## CrInO₂ (space group R-3m, #166), Hg_In defect, site fraction 1/7
rMS-RPBEl results
density of states within about 0.4 eV of the Fermi level: 0.223 states/eV per atom
spin polarisation near the Fermi level: 81.16 %
net spin moment of the cell: 20.18 μB
largest spin moment on one atom: 2.851 μB

## HgCd₅S₃Se₃ (space group P3m1, #156)
DFT (r2SCAN) results
lattice constant a: 4.256 Å
lattice constant c: 20.80 Å

## half-Heusler TiPtGe (space group F-43m), Mo substituting for Ge, 25% Mo
DFT (r2SCAN) results
lattice constant a: 6.009 Å
mean distance from the doped site to its 4 nearest neighbours: 2.592 Å
change in volume per atom: 3.172 %

## calcium metasilicate-walstromite, H_O defect (site 1 of 9), site fraction 1/36
DFT-PBEsol results
substitution energy: 7.14 eV

## Cs2CaCd2S4 (space group C2/m), neutral Cu interstitial, 36-atom cell, from the pure elements
DFT (LDA) results
remark: doubtful: it includes the strain energy of another functional's geometry
defect formation energy: 1.61 eV

## SrBa2NSb (space group P4/mmm)
PET-OMat-S (machine-learned potential) results
bulk modulus: 40 GPa

## Al₃GaPt₄La₂ (space group P-4m2, #115)
revTPSS results
density of states within about 0.4 eV of the Fermi level: 0.699 states/eV per atom

## (100) Al₂IrTi surface (space group I-4m2, #119), 9.7 Å thick
r2SCAN+SOC results
remark: doubtful: it includes the strain energy of another functional's geometry
surface energy: 1.98 J/m2

## Cs2PdTe2 (space group Immm)
hybrid DFT (HSE06) results
calculated smallest direct gap: 2.083 eV

## TlGeSbBr₆ (space group P312, #149)
DFT-PBEsol results
elastic Debye temperature: 106.4 K

## LaScGa2 (space group Fm-3m), neutral Sc-on-La antisite, 32-atom cell
DFT-PBEsol results
density of states within about 0.4 eV of the Fermi level: 0.626 states/eV per atom

## Sn₃Zn₆Sr₂ (space group P31m, #157), Sr_Sn⁰ defect, 33-atom supercell, referenced to the pure elements
rMS-RPBEl results
remark: doubtful: it includes the strain energy of another functional's geometry
defect formation energy: 1.43 eV

## GaIn₅P₅Sb (space group Pmm2, #25), Se_P defect (site 3 of 5), site fraction 1/20
DFT (LDA) results
remark: doubtful: it includes the strain energy of another functional's geometry
substitution energy: 0.04 eV

## tristrontium dibismuthide (Sr₃Bi₂) (space group R-3c, #167)
r2SCAN+SOC results
mean electron mass: 0.13 m_e

## Co7NiB8 (space group Pm), neutral O interstitial, 32-atom cell
DFT (r2SCAN) results
largest shift of a host atom: 0.360 Å

## Hf4TaSb4 (space group I4/m)
DFT-PBEsol results
density of states within about 0.4 eV of the Fermi level: 0.729 states/eV per atom
energy of mixing from Hf5Sb4 and Ta5Sb4 in the I4/m structure: -37.95 meV/atom

## HfTi2SiO8 (space group Imm2), (100) surface, 9.6 Å film
DFT (LDA) results
ionization energy: 7.64 eV

## (110) PdPtFe₂ surface (space group P4/mmm, #123), 3.8 Å thick
DFT-PBEsol results
remark: doubtful
density of states within about 0.2 eV of the Fermi level: 1.066 states/eV per atom

## Te₂Se (space group R3m, #160), freestanding sheet, 1 ML
MACE-MPA-0+D3(BJ) (machine-learned potential) results
cleavage energy: 0.54 J/m2

## (11-20) Sn₂Ni₄YLa surface (space group P-6m2, #187), 10.9 Å thick
DFT-PBEsol results
density of states within about 0.2 eV of the Fermi level: 0.806 states/eV per atom

## (001) CuSrO₄ surface (space group P-1, #2), 6.1 Å thick
DFT (r2SCAN) results
mean distance to the nearest neighbour: 1.726 Å
distance between the film's outermost nuclei: 4.763 Å
shortest distance between two atoms: 1.317 Å

## (10-10) Al₆IrSi₂ surface (space group P-62m, #189), 11.5 Å thick
hybrid DFT (HSE06) results
remark: doubtful: it includes the strain energy of another functional's geometry
surface energy: 0.90 J/m2

## BiAgCsCl₆ (space group C2, #5)
r2SCAN+rVV10 results
energy of formation: -1.23 eV/atom

## (10-10) AuYO₂ surface (space group P6₃/mmc, #194), 9.2 Å thick
DFT-PBEsol results
surface energy: 0.75 J/m2

## Mg3HgTeSe3 (space group R3m)
DFT (r2SCAN) results
volume: 28.7 Å³/atom

## (010) Ga₃Co₄Hf₂ surface (space group C2/m, #12), 4.3 Å thick
PET-OMat-S (machine-learned potential) results
surface energy: 1.41 J/m2

## ordered Ge₃.₅Si₃.₅C (space group P1, #1), O_C defect (next to 4 Si), site fraction 1/4
hybrid DFT (HSE06) results
substitution energy: -3.49 eV

## (110) In₂Tl₃I₅ surface (space group C2/m, #12), 9.2 Å thick
hybrid DFT (HSE06) results
mean distance to the nearest neighbour: 3.277 Å
distance between the film's outermost nuclei: 8.162 Å
shortest distance between two atoms: 3.136 Å

## (010) Y₆N₅F surface (space group C2/m, #12), 5.2 Å thick
r2SCAN+SOC results
surface energy: 2.97 J/m2

## ScZrSnC (space group P-6m2), (11-20) surface, 6.7 Å film
HSE03 results
calculated band gap: 0.00 eV

## ordered Ta₀.₅Nb₀.₅Mo (space group P4/mmm, #123)
hybrid DFT (HSE06) results
calculated band gap: 0.00 eV

## Cr₂In₃ScO₁₂ (space group Amm2, #38)
hybrid DFT (HSE06) results
onset of strong absorption (10 per μm): 3.718 eV
reflectance at 589 nm: 16.09 %
refractive index at 589 nm: 2.340
extinction coefficient at 589 nm: 0.000
refractive index at 193 nm: 2.018
extinction coefficient at 193 nm: 1.169